Simulation summary

- MgV2O6 (C2/m): PBEsol average distance d_avg from V to the 5 nearest atoms 1.817 Å
- HfV2TiO8 (Pm): PBEsol average distance d_avg from V to the 5 nearest atoms 1.864 Å